With r2SCAN meta-GGA, we obtain for 3R-CuRhO2 an electronic permittivity by r2SCAN of 9.72.
Calculations on CaIn2Sn intermetallic in P4/mmm with r2SCAN meta-GGA yield a volume of 26 Å³ per atom.
Calculations on YCCl in C2/m with r²SCAN+rVV10 yield a mean plasma frequency within the layers of 4.84 eV.
Calculations on LiZn3AsSe2 in Imm2 with HSE06 hybrid DFT yield a net magnetic moment of 0.0 μB per atom.